Within r2SCAN+rVV10, In_Sn in a sheet of SnSeTe (1 out of 8) is found to have a lattice parameter a of 3.941 Å, a vertical height h between the lowest and highest atoms of 10.13 Å, a mean dopant–neighbour distance over the 6 closest atoms of 2.866 Å and a relative change in area per atom of -1.107 %.
Within DFT (r2SCAN), I_Se (site 1 of 3) in Cd7ZnS5Se3 [P3m1] (1 out of 9) is found to have a lattice parameter a of 4.191 Å, a unit-cell parameter c of 27.78 Å, a mean dopant–neighbour distance over the 4 closest atoms of 3.015 Å and a relative variation of the volume per atom of 1.949 %.